## amorphous InGaZnO4 generated with a cooling rate of 3 K/ps, O atom (bonded to 3 Ga at 1.89 to 1.92 Å), defect-free quenched configuration #1
HSE06 on r2SCAN geometries results
remark: such values missed their lab check; a learned potential made the glass
quadrupole coupling C_Q of ¹⁷O: 5.54 MHz